Zr₉O₂N₄ [P3̄c1]; DFT-PBEsol; density: 7.15 g/cm³; energy above competing phases: 19 meV/atom; states at Fermi level: 0.40 per eV per atom
ordered Mg₀.₅Hg₀.₂₅Cd₀.₂₅Se [I4̄2m]; DFT (r2SCAN); density: 5.08 g/cm³; energy above competing phases: 12 meV/atom; cohesive energy: 2.86 eV/atom